Simulation summary

Q: What does optB88-vdW//rev-vdW-DF2 give for the elementary step HN(CH3)2* + * → N(CH3)2* + H* on Ru(0001) (remark: the same calculation in rev-vdW-DF2 missed its lab check)?
A: The E_TS − E_IS, with the adsorbed reactant as initial state is 1.17 eV and the E_TS relative to the gas-phase reactant is -0.26 eV.

Q: What does optB88-vdW//rev-vdW-DF2 give for the fragmentation of adsorbed SiCl3N(CH3)2 into N(CH3)2 and SiCl3 adspecies on Si-terminated NiSi2(111) (remark: the same calculation in rev-vdW-DF2 missed its lab check; only an estimate, as no saddle converged; further bonds break past the saddle)?
A: The E_TS − E_IS, with the adsorbed reactant as initial state is 0.69 eV and the E_TS relative to the gas-phase reactant is -0.06 eV.

Q: What does optB88-vdW//rev-vdW-DF2 give for splitting of MoO2(C2H4)F* into co-products MoO2F* and C2H4* on the (110) face of molybdenum (remark: the same calculation in rev-vdW-DF2 missed its lab check)?
A: The E_TS − E_IS, with the adsorbed reactant as initial state is 0.49 eV.

Task: estimate the rev-vdW-DF2 result for the dissociation of adsorbed CH2OH into adsorbed CH2 and OH on the Si-terminated C54 TiSi2(111) surface (remark: this method missed its lab check).
Answer: E_TS − E_IS, with the adsorbed reactant as initial state 0.72 eV

Q: What does RPBE//rev-vdW-DF2 give for the reaction Mo(CH3C(CH2)(CH3)N)((CH3)3CN)(N(CH3)2)2* → Mo((CH3)3CN)(N(CH3)2)2* + CH3C(CH2)(CH3)N* on Si-terminated tetragonal MoSi2(112) (remark: the barrier may be far too high, as the path may not begin at the reactant's lowest pose)?
A: The E_TS − E_IS, with the adsorbed reactant as initial state is 2.05 eV.

Q: What does RPBE//rev-vdW-DF2 give for *CCN → *C2 + *N on the Al/Sc-terminated Al3Sc(111) facet (remark: the surface itself rearranges)?
A: The E_TS − E_IS, with the adsorbed reactant as initial state is 1.22 eV.

Q: What does optB88-vdW//rev-vdW-DF2 give for Si2H6* dissociation to 2 SiH3* on Rh(111) pre-covered with 9.9 Si atoms/nm² (supercell area of 1.01 nm²) (remark: the same calculation in rev-vdW-DF2 missed its lab check on clean surfaces' barriers)?
A: The E_TS − E_IS, with the adsorbed reactant as initial state is 0.64 eV, the E_a,rev (from separately adsorbed products) is 1.88 eV and the E_TS relative to the gas-phase reactant is 0.18 eV.

Task: estimate the rev-vdW-DF2 result for surface-mediated loss of the P(CH3)3 ligand, Cu(P(CH3)3)* → Cu* + P(CH3)3*, on Al-terminated θ-CuAl2(001) (remark: this method missed its lab check).
Answer: E_TS − E_IS, with the adsorbed reactant as initial state 0.77 eV

Task: estimate the r2SCAN+rVV10//rev-vdW-DF2 result for the reaction MoO2(NH2)Br2* → MoO2(NH)Br2* + H* on Mo/N-terminated β-Mo2N(001) (remark: the same calculation in rev-vdW-DF2 missed its lab check).
Answer: E_TS − E_IS, with the adsorbed reactant as initial state 1.80 eV

Task: estimate the r2SCAN+rVV10//rev-vdW-DF2 result for the reaction cyclo[C(CC)CCHCHCH]* → cyclo[CCCHCHCH]* + C2* on Al/Ir-terminated IrAl(110) (remark: the same calculation in rev-vdW-DF2 missed its lab check; a much lower path may exist).
Answer: E_TS − E_IS, with the adsorbed reactant as initial state 1.75 eV

Q: What does optB88-vdW//rev-vdW-DF2 give for the reaction RhCp(CO)2* → Rh(CO)2* + (Cp)* on Si-terminated MnP-type RhSi(011) (axes b < a < c) (remark: the same calculation in rev-vdW-DF2 missed its lab check; the saddle is mainly another motion than the bond's breaking)?
A: The E_TS − E_IS, with the adsorbed reactant as initial state is 0.35 eV and the E_TS relative to the gas-phase reactant is -1.67 eV.

Task: estimate the rev-vdW-DF2 result for the NiSi(010) surface step CHC(ad) → C2(ad) + H(ad) (Ni/Si-terminated, cell edges b < a < c) (remark: this method missed its lab check; the surface itself rearranges).
Answer: E_TS − E_IS, with the adsorbed reactant as initial state 1.04 eV

Task: estimate the rev-vdW-DF2 result for splitting of Rh(CH2CHCH)(CO)2* into Rh(CO)2* + CH2CHCH* on the mixed aluminum/rhodium-terminated RhAl(110) surface (remark: this method missed its lab check; the saddle has no imaginary mode on a rigid slab).
Answer: E_TS − E_IS, with the adsorbed reactant as initial state 0.45 eV

Q: What does RPBE//rev-vdW-DF2 give for the elementary step CH2C(O)CH2O* + * → CH2C(O)CHO* + H* on Cu(111)?
A: The E_TS − E_IS, with the adsorbed reactant as initial state is 0.97 eV.

Task: estimate the optB88-vdW//rev-vdW-DF2 result for the reaction CHOH* → COH* + H* on Si-terminated CoSi2(111) (remark: the same calculation in rev-vdW-DF2 missed its lab check).
Answer: E_TS − E_IS, with the adsorbed reactant as initial state 1.24 eV

Q: What does r2SCAN+rVV10//rev-vdW-DF2 give for SiHBr3(a) → SiHBr2(a) + Br(a) on the Si-terminated (10-12) face of TaSi2 (remark: the same calculation in rev-vdW-DF2 missed its lab check; a lower path, on which other bonds change too, may exist)?
A: The E_TS − E_IS, with the adsorbed reactant as initial state is 0.39 eV and the E_TS relative to the gas-phase reactant is -0.12 eV.

Task: estimate the rev-vdW-DF2 result for the reaction TiCpCl* → TiCl* + (Cp)* on Al-terminated Al3Ti(110) (remark: this method missed its lab check; only an estimate, as no saddle converged).
Answer: E_TS − E_IS, with the adsorbed reactant as initial state 1.62 eV

Task: estimate the rev-vdW-DF2 result for Al(C2H5)Cl2(a) → Al(C2H5)Cl(a) + Cl(a) on the Al-terminated (100) face of RuAl (remark: this method missed its lab check).
Answer: E_TS − E_IS, with the adsorbed reactant as initial state 0.51 eV and E_TS relative to the gas-phase reactant -1.76 eV

Q: What does r2SCAN+rVV10//rev-vdW-DF2 give for the step c-[CH2CH2CH2CHCHCH](ad) → chd(ad) + H(ad) on the (211) facet of Ir (chd: 1,3-cyclohexadiene) (remark: the same calculation in rev-vdW-DF2 missed its lab check)?
A: The E_TS − E_IS, with the adsorbed reactant as initial state is 0.33 eV.

Task: estimate the r2SCAN+rVV10//rev-vdW-DF2 result for splitting of SiH3SiH2SiH2* into SiH3SiH2* + SiH2* on the mixed cobalt/silicon-terminated CoSi(100) surface (remark: the same calculation in rev-vdW-DF2 missed its lab check; an adsorbate has partly split; only an estimate, as no saddle converged; the slab's lower magnetic state isn't used).
Answer: E_TS − E_IS, with the adsorbed reactant as initial state 0.67 eV